Computed values

Compound  Symmetry  Case  Theory  Remark  Result  measured
In₃GaSb₄ (indium gallium antimonide)  No. 38  -  GGA-PBEsol  -  heat of formation -0.07 eV atom⁻¹  -
PbSi₄C₅  No. 160  -3.6% biaxial strain in the (0001) plane, other dimensions held  r²SCAN  doubtful: the gap is so narrow that the bands may be inverted  average electron effective mass 0.39 m₀  -
BaSrTi2O6  P4/mmm  -  PBE+U  -  theoretical VBM–CBM gap 2.10 eV  Ba0.5Sr0.5TiO3 (alloy, Pm-3m): optical gap 3.2 eV (film, spin-coated at 8000 rpm on Si, annealed at 850 C, Tauc plot from reflectance)
diamond (C)  -  -1.5% biaxial strain in the (001) plane, other dimensions held  GGA-PBE  without LO-TO splitting  highest-frequency Γ mode without LO–TO splitting 1333 cm-1  unstrained C (diamond, Fd-3m): highest zone-centre phonon 1332 cm⁻¹ (single crystal, T2g, Raman)
SrTiO₂Se  No. 25  at 7.5 GPa  DFT-LDA  without LO-TO splitting  highest-frequency Γ mode without LO–TO splitting 692 cm-1  -
NaLiS2  P3m1  +1.5% biaxial strain in the (0001) plane, other dimensions held  TASK  -  theoretical smallest valence-to-conduction band gap at the same k-point 2.191 eV  -
MoW2S9  Cmmm  at 4 GPa  GGA-PBE  -  density of states within about 0.4 eV of the Fermi energy 0.634 states/eV per atom  -
beta-SrSi2  I41/amd  -  GGA-PBE  -  bulk modulus B0 53 GPa  SrSi2 (SrSi2 type, P4332): bulk modulus 50.3 GPa
PbCdSe₂ (lead cadmium selenide)  No. 187  -  PBE+D3(BJ)  -  heat of formation -0.26 eV atom⁻¹  -
Mn₂Pb₂SnO₈ (manganese lead tin oxide)  No. 5  -  r²SCAN  -  magnetic moment 0.31 Bohr magnetons per atom  -
GeSiN₂O  No. 4  -  PET-OMAD-S (machine-learned potential)  -  V/N 12.9 Å3/atom  -
β-SiC  -  -  PET-OMAD-S (machine-learned potential)  -  relative energy vs. the R3m polymorph -1.25 meV atom⁻¹  -